* InAl3N3As [Pm]: DFT-r2SCAN average As-site bond length (4 nearest neighbors) 2.356 Å
* SrGeAs2O8 [C2/m], fixed SrGeP2O8 cell: DFT-r2SCAN (remark: doubtful: two programs disagree under PBEsol) average As-site bond length (4 nearest neighbors) 1.677 Å
* InGaAlAs3 [Cc]: DFT-r2SCAN average As-site bond length (4 nearest neighbors) 2.519 Å
* InGa2Al2As5 [Cm]: DFT-r2SCAN average As-site bond length (4 nearest neighbors) 2.495 Å
* GaAl3As4 [Pm]: DFT-PBEsol average As-site bond length (4 nearest neighbors) 2.458 Å
* indium orthoarsenate [Cmcm]: DFT-r2SCAN (remark: doubtful: two programs disagree under PBEsol) average As-site bond length (4 nearest neighbors) 1.691 Å
* Mg4BiAsN6 [Cm]: DFT-r2SCAN average As-site bond length (4 nearest neighbors) 1.819 Å